Simulation summary

When a freestanding HfO<sub>2</sub> membrane with (101) faces and 4 cation layers, derived from the polar oIII polymorph (Pca2_1) (polar axis c, bare) is calculated with HSE06 on r2SCAN+rVV10 geometries (remark: not checked against measurements; it may have no barrier to the lower form; only metastable), the vacuum level difference between the polar faces (positive minus negative) is -1.20 eV. When a freestanding ZrO<sub>2</sub> membrane with (101) faces and 4 cation layers, derived from the polar oIII polymorph (Pca2_1) (polar axis c, bare) is calculated with r2SCAN+rVV10 (remark: not checked against measurements; it may have no barrier to the lower form; only metastable), the vacuum level difference between the polar faces (positive minus negative) is -0.98 eV. When a freestanding Hf<sub>0.5</sub>Zr<sub>0.5</sub>O<sub>2</sub> membrane with (101) faces and 10 cation layers, derived from the polar oIII polymorph (Pca2_1) (polar axis c, Hf and Zr in alternate planes, bare) is calculated with PBEsol on r2SCAN+rVV10 geometries (remark: not checked against measurements; it may have no barrier to the lower form; only metastable), the vacuum level difference between the polar faces (positive minus negative) is -2.54 eV.